DFT results

We ran DD-PBE0 + transition-state theory with r2SCAN prefactors on H_i defect in amorphous In-Ga-Zn oxide, cation ratio In:Ga:Zn = 3:1:2 (mean of the values at the individual sites) (remark: a learned potential made the glass; not checked against measurements; in r2SCAN it would probably ionise first at some sites) and found that its order of magnitude (log10) of the per-second rate of the lowest-barrier H hop among the metals at 100 °C, charge state -1 is 1.9, its order of magnitude (log10) of the per-second rate of the lowest-barrier H hop among the metals at 250 °C, charge state -1 is 5.1 and its order of magnitude (log10) of the per-second rate of the lowest-barrier H hop among the metals at 400 °C, charge state -1 is 6.9.
We ran HSE06 (relaxed in HSE06) + transition-state theory with r2SCAN prefactors on interstitial H in amorphous In-Ga-Zn oxide (In:Ga:Zn = 4:1:1) (mean over sites) (remark: a learned potential made the glass; not checked against measurements; in r2SCAN it would probably ionise first at some sites) and found that its order of magnitude (log10) of the per-second rate of the lowest-barrier H hop among the metals at 100 °C, charge state -1 is 1.5, its order of magnitude (log10) of the per-second rate of the lowest-barrier H hop among the metals at 250 °C, charge state -1 is 4.8 and its order of magnitude (log10) of the per-second rate of the lowest-barrier H hop among the metals at 400 °C, charge state -1 is 6.7.
We ran HISS + transition-state theory with r2SCAN prefactors on an interstitial H2 in amorphous InGaZnO_x (In:Ga:Zn = 2:1:3) (averaged over void-adjacent sites) (remark: a learned potential made the glass; not checked against measurements) and found that its log10 k for the minimum-barrier hop of H2 to a new site (k in s⁻¹), q = 0, at 100 °C is -1.9, its log10 k for the minimum-barrier hop of H2 to a new site (k in s⁻¹), q = 0, at 250 °C is 2.2 and its log10 k for the minimum-barrier hop of H2 to a new site (k in s⁻¹), q = 0, at 400 °C is 4.5.
We ran HSE06 (relaxed in HSE06) + transition-state theory with r2SCAN prefactors on V_O in amorphous In-Ga-Zn-O (In:Ga:Zn = 1:2:1 at. ratio) (mean of the values at the individual sites) (remark: a learned potential made the glass; not checked against measurements; in r2SCAN it would probably ionise first at most sites; a larger cell would probably lower r2SCAN's barrier at some sites) and found that its log₁₀ Γv (Γv in s⁻¹), minimum-barrier vacancy hop, charge 0, T = 100 °C is -9.9, its log₁₀ Γv (Γv in s⁻¹), minimum-barrier vacancy hop, charge 0, T = 250 °C is -3.1 and its log₁₀ Γv (Γv in s⁻¹), minimum-barrier vacancy hop, charge 0, T = 400 °C is 0.7.
We ran HISS + transition-state theory with r2SCAN prefactors on H_i defect in amorphous In-Ga-Zn oxide, cation ratio In:Ga:Zn = 3:2:1 (mean of the values at the individual sites) (remark: a learned potential made the glass; not checked against measurements) and found that its log10 of the proton hop rate (s⁻¹) to another O, lowest-barrier hop, charge state +1, 100 °C is 4.1, its log10 of the proton hop rate (s⁻¹) to another O, lowest-barrier hop, charge state +1, 250 °C is 6.5 and its log10 of the proton hop rate (s⁻¹) to another O, lowest-barrier hop, charge state +1, 400 °C is 7.8.
We ran HSE06 (relaxed in HSE06) + transition-state theory with r2SCAN prefactors on an O vacancy holding one H in amorphous Ga-Zn oxide (Ga:Zn = 5:1) (mean of the values at the individual sites) (remark: a learned potential made the glass; not checked against measurements) and found that its order of magnitude (log10) of the per-second rate of the lowest-barrier H hop among the metals at 100 °C, charge state +1 is -7.0, its order of magnitude (log10) of the per-second rate of the lowest-barrier H hop among the metals at 250 °C, charge state +1 is -1.2 and its order of magnitude (log10) of the per-second rate of the lowest-barrier H hop among the metals at 400 °C, charge state +1 is 2.0.
We ran HSE06 + transition-state theory with r2SCAN prefactors on H interstitial in amorphous In-Zn-O (In:Zn = 1:5) (mean of the values at the individual sites) (remark: a learned potential made the glass; not checked against measurements) and found that its log10 of the proton hop rate (s⁻¹) to another O, lowest-barrier hop, charge state +1, 100 °C is 5.2, its log10 of the proton hop rate (s⁻¹) to another O, lowest-barrier hop, charge state +1, 250 °C is 7.5 and its log10 of the proton hop rate (s⁻¹) to another O, lowest-barrier hop, charge state +1, 400 °C is 8.8.
We ran HSE06 + transition-state theory with r2SCAN prefactors on a pair of H atoms in an O vacancy of amorphous InGaZnO4 (cooling rate 3 K/ps) (mean of the values at the individual sites) (remark: a learned potential made the glass; not checked against measurements; in r2SCAN it would probably ionise first at some sites) and found that its log10 of the per-second rate, lowest barrier, for 2 M–H → H2 at charge 0 and 100 °C is -2.6, its log10 of the per-second rate, lowest barrier, for 2 M–H → H2 at charge 0 and 250 °C is 1.9 and its log10 of the per-second rate, lowest barrier, for 2 M–H → H2 at charge 0 and 400 °C is 4.5.
We ran HSE06 + transition-state theory with r2SCAN prefactors on an O vacancy holding one H in amorphous In-Zn oxide (In:Zn = 1:3) (mean of the values at the individual sites) (remark: a learned potential made the glass; not checked against measurements; only 10 of 21 sites gave a value; in r2SCAN it would probably ionise first at some sites) and found that its order of magnitude (log10) of the per-second rate of the lowest-barrier H hop among the metals at 100 °C, charge state +1 is -5.0, its order of magnitude (log10) of the per-second rate of the lowest-barrier H hop among the metals at 250 °C, charge state +1 is 0.3 and its order of magnitude (log10) of the per-second rate of the lowest-barrier H hop among the metals at 400 °C, charge state +1 is 3.3.
When an O vacancy occupied by two H in amorphous In-Ga oxide with In:Ga = 1:1 (mean of the values at the individual sites) is calculated with HSE06 (relaxed in HSE06) + transition-state theory with r2SCAN prefactors (remark: a learned potential made the glass; not checked against measurements), the order of magnitude (log10) of the per-second rate of the lowest-barrier H hop among the metals at 100 °C, charge state 0 is -4.8, the order of magnitude (log10) of the per-second rate of the lowest-barrier H hop among the metals at 250 °C, charge state 0 is 0.3 and the order of magnitude (log10) of the per-second rate of the lowest-barrier H hop among the metals at 400 °C, charge state 0 is 3.2.
When H_O (one H on an O site) in amorphous In-Ga-Zn oxide with In:Ga:Zn = 1:1:4 (mean of the values at the individual sites) is calculated with HSE06 (relaxed in HSE06) + transition-state theory with r2SCAN prefactors (remark: a learned potential made the glass; not checked against measurements; in r2SCAN it would probably ionise first at some sites), the order of magnitude (log10) of the per-second rate of the lowest-barrier H hop among the metals at 100 °C, charge state +1 is -11.4, the order of magnitude (log10) of the per-second rate of the lowest-barrier H hop among the metals at 250 °C, charge state +1 is -4.3 and the order of magnitude (log10) of the per-second rate of the lowest-barrier H hop among the metals at 400 °C, charge state +1 is -0.4.
When interstitial H2 in amorphous In-Ga-O (In:Ga = 1:5) (averaged over void-adjacent sites) is calculated with DD-PBE0 + transition-state theory with r2SCAN prefactors (remark: a learned potential made the glass; not checked against measurements), the log10 k for the minimum-barrier hop of H2 to a new site (k in s⁻¹), q = 0, at 100 °C is -1.2, the log10 k for the minimum-barrier hop of H2 to a new site (k in s⁻¹), q = 0, at 250 °C is 2.7 and the log10 k for the minimum-barrier hop of H2 to a new site (k in s⁻¹), q = 0, at 400 °C is 4.8.
When H_O (one H on an O site) in amorphous In-Ga-Zn oxide with In:Ga:Zn = 2:3:1 (mean of the values at the individual sites) is calculated with HSE06 + transition-state theory with r2SCAN prefactors (remark: a learned potential made the glass; not checked against measurements; in r2SCAN it would probably ionise first at some sites), the order of magnitude (log10) of the per-second rate of the lowest-barrier H hop among the metals at 100 °C, charge state +1 is -4.2, the order of magnitude (log10) of the per-second rate of the lowest-barrier H hop among the metals at 250 °C, charge state +1 is 0.7 and the order of magnitude (log10) of the per-second rate of the lowest-barrier H hop among the metals at 400 °C, charge state +1 is 3.4.
We ran HSE06 + transition-state theory with r2SCAN prefactors on H_i defect in amorphous In-Ga-Zn oxide, cation ratio In:Ga:Zn = 1:3:2 (mean of the values at the individual sites) (remark: a learned potential made the glass; not checked against measurements) and found that its log10 of the proton hop rate (s⁻¹) to another O, lowest-barrier hop, charge state +1, 100 °C is 4.7, its log10 of the proton hop rate (s⁻¹) to another O, lowest-barrier hop, charge state +1, 250 °C is 7.0 and its log10 of the proton hop rate (s⁻¹) to another O, lowest-barrier hop, charge state +1, 400 °C is 8.3.
When a V_O+2H complex in a-Ga2O3 (mean of the values at the individual sites) is calculated with HISS + transition-state theory with r2SCAN prefactors (remark: a learned potential made the glass; not checked against measurements), the log10 k, k in s⁻¹, for the lowest-barrier conversion of two H on metals into one H on metal and one hydroxyl, charge state 0, 100 °C is -6.4, the log10 k, k in s⁻¹, for the lowest-barrier conversion of two H on metals into one H on metal and one hydroxyl, charge state 0, 250 °C is -0.8 and the log10 k, k in s⁻¹, for the lowest-barrier conversion of two H on metals into one H on metal and one hydroxyl, charge state 0, 400 °C is 2.4.
We ran DD-PBE0 + transition-state theory with r2SCAN prefactors on an O vacancy occupied by two H in amorphous In-Zn oxide with In:Zn = 1:1 (mean of the values at the individual sites) (remark: a learned potential made the glass; not checked against measurements; a larger cell would probably lower r2SCAN's barrier at most sites) and found that its log10 of the per-second rate, lowest barrier, for 2 M–H → H2 at charge 0 and 100 °C is -3.7, its log10 of the per-second rate, lowest barrier, for 2 M–H → H2 at charge 0 and 250 °C is 1.1 and its log10 of the per-second rate, lowest barrier, for 2 M–H → H2 at charge 0 and 400 °C is 3.7.
When an O vacancy in amorphous In-Ga-Zn oxide (In:Ga:Zn = 1:1:2) (mean over sites) is calculated with HSE06 (relaxed in HSE06) + transition-state theory with r2SCAN prefactors (remark: a learned potential made the glass; not checked against measurements), the log₁₀ Γv (Γv in s⁻¹), minimum-barrier vacancy hop, charge +2, T = 100 °C is 3.8, the log₁₀ Γv (Γv in s⁻¹), minimum-barrier vacancy hop, charge +2, T = 250 °C is 6.5 and the log₁₀ Γv (Γv in s⁻¹), minimum-barrier vacancy hop, charge +2, T = 400 °C is 8.0.
When an O vacancy holding two H in amorphous Ga-Zn oxide (Ga:Zn = 1:5) (mean over sites) is calculated with r2SCAN + transition-state theory (remark: a learned potential made the glass; not checked against measurements), the log10 of the per-second rate, lowest barrier, for 2 M–H → H2 at charge 0 and 100 °C is -8.8, the log10 of the per-second rate, lowest barrier, for 2 M–H → H2 at charge 0 and 250 °C is -2.4 and the log10 of the per-second rate, lowest barrier, for 2 M–H → H2 at charge 0 and 400 °C is 1.2.
We ran r2SCAN + transition-state theory on V_O in amorphous In-Ga-Zn-O (In:Ga:Zn = 5:1:3 at. ratio) (mean of the values at the individual sites) (remark: a learned potential made the glass; not checked against measurements) and found that its log₁₀ Γv (Γv in s⁻¹), minimum-barrier vacancy hop, charge +2, T = 100 °C is 3.9, its log₁₀ Γv (Γv in s⁻¹), minimum-barrier vacancy hop, charge +2, T = 250 °C is 6.5 and its log₁₀ Γv (Γv in s⁻¹), minimum-barrier vacancy hop, charge +2, T = 400 °C is 7.9.
When H_i defect in amorphous In-Ga-Zn oxide, cation ratio In:Ga:Zn = 2:1:2 (mean of the values at the individual sites) is calculated with DD-PBE0 + transition-state theory with r2SCAN prefactors (remark: a learned potential made the glass; not checked against measurements; in r2SCAN it would probably ionise first at some sites), the order of magnitude (log10) of the per-second rate of the lowest-barrier H hop among the metals at 100 °C, charge state -1 is 1.6, the order of magnitude (log10) of the per-second rate of the lowest-barrier H hop among the metals at 250 °C, charge state -1 is 4.9 and the order of magnitude (log10) of the per-second rate of the lowest-barrier H hop among the metals at 400 °C, charge state -1 is 6.8.
We ran DD-PBE0 + transition-state theory with r2SCAN prefactors on H_i defect in amorphous In-Ga-Zn oxide, cation ratio In:Ga:Zn = 10:1:1 (mean of the values at the individual sites) (remark: a learned potential made the glass; not checked against measurements; in r2SCAN it would probably ionise first at some sites) and found that its order of magnitude (log10) of the per-second rate of the lowest-barrier H hop among the metals at 100 °C, charge state -1 is 1.8, its order of magnitude (log10) of the per-second rate of the lowest-barrier H hop among the metals at 250 °C, charge state -1 is 5.1 and its order of magnitude (log10) of the per-second rate of the lowest-barrier H hop among the metals at 400 °C, charge state -1 is 6.9.
When H_i defect in amorphous In-Ga-Zn oxide, cation ratio In:Ga:Zn = 2:2:1 (mean of the values at the individual sites) is calculated with r2SCAN + transition-state theory (remark: a learned potential made the glass; not checked against measurements), the log10 of the proton hop rate (s⁻¹) to another O, lowest-barrier hop, charge state +1, 100 °C is 5.2, the log10 of the proton hop rate (s⁻¹) to another O, lowest-barrier hop, charge state +1, 250 °C is 7.3 and the log10 of the proton hop rate (s⁻¹) to another O, lowest-barrier hop, charge state +1, 400 °C is 8.6.
When an O vacancy holding one H in amorphous In-Ga oxide (In:Ga = 3:1) (mean of the values at the individual sites) is calculated with HSE06 + transition-state theory with r2SCAN prefactors (remark: a learned potential made the glass; not checked against measurements; in r2SCAN it would probably ionise first at some sites), the order of magnitude (log10) of the per-second rate of the lowest-barrier hop from H on metal to hydroxyl at 100 °C, charge +1 is -1.8, the order of magnitude (log10) of the per-second rate of the lowest-barrier hop from H on metal to hydroxyl at 250 °C, charge +1 is 2.5 and the order of magnitude (log10) of the per-second rate of the lowest-barrier hop from H on metal to hydroxyl at 400 °C, charge +1 is 4.9.
When H interstitial in amorphous In-Ga-O (In:Ga = 1:2) (mean of the values at the individual sites) is calculated with HSE06 + transition-state theory with r2SCAN prefactors (remark: a learned potential made the glass; not checked against measurements; in r2SCAN it would probably ionise first at some sites), the order of magnitude (log10) of the per-second rate of the lowest-barrier H hop among the metals at 100 °C, charge state -1 is 0.9, the order of magnitude (log10) of the per-second rate of the lowest-barrier H hop among the metals at 250 °C, charge state -1 is 4.4 and the order of magnitude (log10) of the per-second rate of the lowest-barrier H hop among the metals at 400 °C, charge state -1 is 6.3.
When an O vacancy holding one H in amorphous In-Ga oxide (In:Ga = 2:1) (mean of the values at the individual sites) is calculated with DD-PBE0 + transition-state theory with r2SCAN prefactors (remark: a learned potential made the glass; not checked against measurements; in r2SCAN it would probably ionise first at some sites), the order of magnitude (log10) of the per-second rate of the lowest-barrier hop from H on metal to hydroxyl at 100 °C, charge +1 is -2.9, the order of magnitude (log10) of the per-second rate of the lowest-barrier hop from H on metal to hydroxyl at 250 °C, charge +1 is 1.7 and the order of magnitude (log10) of the per-second rate of the lowest-barrier hop from H on metal to hydroxyl at 400 °C, charge +1 is 4.3.
When a doubly H-occupied O vacancy in amorphous indium gallium zinc oxide (In:Ga:Zn = 1:3:6) (mean of the values at the individual sites) is calculated with r2SCAN + transition-state theory (remark: a learned potential made the glass; not checked against measurements), the order of magnitude (log10) of the per-second rate of the lowest-barrier H hop among the metals at 100 °C, charge state 0 is 3.3, the order of magnitude (log10) of the per-second rate of the lowest-barrier H hop among the metals at 250 °C, charge state 0 is 6.1 and the order of magnitude (log10) of the per-second rate of the lowest-barrier H hop among the metals at 400 °C, charge state 0 is 7.7.
We ran HSE06 (relaxed in HSE06) + transition-state theory with r2SCAN prefactors on H_O (one H on an O site) in amorphous In-Sn-Zn oxide with In:Sn:Zn = 3:1:2 (mean of the values at the individual sites) (remark: a learned potential made the glass; not checked against measurements; in r2SCAN it would probably ionise first at some sites) and found that its order of magnitude (log10) of the per-second rate of the lowest-barrier hop from H on metal to hydroxyl at 100 °C, charge +1 is -1.1, its order of magnitude (log10) of the per-second rate of the lowest-barrier hop from H on metal to hydroxyl at 250 °C, charge +1 is 2.9 and its order of magnitude (log10) of the per-second rate of the lowest-barrier hop from H on metal to hydroxyl at 400 °C, charge +1 is 5.3.
When H interstitial in amorphous Ga-Zn-O (Ga:Zn = 2:1) (mean of the values at the individual sites) is calculated with HSE06 (relaxed in HSE06) + transition-state theory with r2SCAN prefactors (remark: a learned potential made the glass; not checked against measurements), the log10 of the proton hop rate (s⁻¹) to another O, lowest-barrier hop, charge state +1, 100 °C is 4.7, the log10 of the proton hop rate (s⁻¹) to another O, lowest-barrier hop, charge state +1, 250 °C is 7.1 and the log10 of the proton hop rate (s⁻¹) to another O, lowest-barrier hop, charge state +1, 400 °C is 8.4.
When an interstitial H2 in amorphous InGaZnO_x (In:Ga:Zn = 3:1:1) (averaged over void-adjacent sites) is calculated with HSE06 (relaxed in HSE06) + transition-state theory with r2SCAN prefactors (remark: a learned potential made the glass; not checked against measurements), the log10 k for the minimum-barrier hop of H2 to a new site (k in s⁻¹), q = 0, at 100 °C is -2.8, the log10 k for the minimum-barrier hop of H2 to a new site (k in s⁻¹), q = 0, at 250 °C is 1.5 and the log10 k for the minimum-barrier hop of H2 to a new site (k in s⁻¹), q = 0, at 400 °C is 3.8.
We ran HISS + transition-state theory with r2SCAN prefactors on an O vacancy occupied by two H in amorphous In-Zn oxide with In:Zn = 5:1 (mean of the values at the individual sites) (remark: a learned potential made the glass; not checked against measurements; a larger cell would probably lower r2SCAN's barrier at some sites) and found that its log10 k, k in s⁻¹, for the lowest-barrier conversion of two H on metals into one H on metal and one hydroxyl, charge state 0, 100 °C is -2.9, its log10 k, k in s⁻¹, for the lowest-barrier conversion of two H on metals into one H on metal and one hydroxyl, charge state 0, 250 °C is 1.7 and its log10 k, k in s⁻¹, for the lowest-barrier conversion of two H on metals into one H on metal and one hydroxyl, charge state 0, 400 °C is 4.3.
We ran HSE06 + transition-state theory with r2SCAN prefactors on H_i defect in amorphous In-Ga-Zn oxide, cation ratio In:Ga:Zn = 5:1:6 (mean of the values at the individual sites) (remark: a learned potential made the glass; not checked against measurements) and found that its log10 of the proton hop rate (s⁻¹) to another O, lowest-barrier hop, charge state +1, 100 °C is 6.0, its log10 of the proton hop rate (s⁻¹) to another O, lowest-barrier hop, charge state +1, 250 °C is 8.0 and its log10 of the proton hop rate (s⁻¹) to another O, lowest-barrier hop, charge state +1, 400 °C is 9.0.
We ran DD-PBE0 + transition-state theory with r2SCAN prefactors on H_i defect in amorphous In-Ga-Zn oxide, cation ratio In:Ga:Zn = 1:4:1 (mean of the values at the individual sites) (remark: a learned potential made the glass; not checked against measurements; in r2SCAN it would probably ionise first at some sites; a larger cell would probably lower r2SCAN's barrier at some sites) and found that its order of magnitude (log10) of the per-second rate of the lowest-barrier hop from H on metal to hydroxyl at 100 °C, charge -1 is -2.8, its order of magnitude (log10) of the per-second rate of the lowest-barrier hop from H on metal to hydroxyl at 250 °C, charge -1 is 1.8 and its order of magnitude (log10) of the per-second rate of the lowest-barrier hop from H on metal to hydroxyl at 400 °C, charge -1 is 4.4.